Simulation summary

[optB86b-vdW] ZrHfSe2Te2 (Cm): electronic DOS in a window of about ±0.2 eV centered on the Fermi energy = 0.185 states/eV per atom
[hybrid DFT (HSE06)] MgSrS2O8 (P-3m1): density ρ = 3.189 g/cc, average distance from each atom to its closest neighbor = 1.612 angstrom, a = 5.107 angstrom, c = 7.007 angstrom, mean distance between the strontium site and the 6 closest atoms = 2.685 angstrom
[DFT-PBEsol] ZrSc2Ba3S9 (P-3m1): electronic DOS in a window of about ±0.4 eV centered on the Fermi energy = 0.543 states/eV per atom, modulus of rigidity (Hill average) = 28.87 GPa, Young's modulus (Voigt–Reuss–Hill average) = 75.88 GPa, elastic constant C11 = 104.4 GPa, elastic constant C12 = 43.56 GPa, elastic constant C13 = 56.12 GPa
[HSEsol] SnCoCl2F4 (P-1): average volume per atom = 18 Å^3/atom
[r2SCAN-L] YCdRbBr6 (P312): average volume per atom = 37 Å^3/atom
[hybrid DFT (HSE06)] V2B3 (Cmcm), +3% uniaxial strain along [100]: calculated E_gap = 0.0 eV
[r2SCAN+SOC] ordered In0.5Ga0.5Se (P2_1/m): average volume per atom = 31 Å^3/atom
[QSGW] Cs2Li4PSb (Pmm2): calculated E_gap = 2.0 eV
[hybrid DFT (HSE06)] IrCuAl2 (P-6m2), on the lattice of NiCuAl2: calculated E_gap = 0.0 eV
[DFT-PBEsol] Ru2GeAl (P4/mmm): ΔE_f = -0.5 eV per atom
[B3LYP] CdI2-type HfS2, pressure: 4.5 GPa: calculated E_gap = 1.9 eV; vs observed: HfS2 (P-3m1) at ambient pressure: band gap = 2.0 eV (indirect)
[DD-r2SCANH] GeTe2 (Fdd2): calculated E_gap = 1.4 eV; vs observed: GeTe2 (amorphous): optical gap = 0.85 eV (film, as-deposited, 100 nm thick, Tauc plot)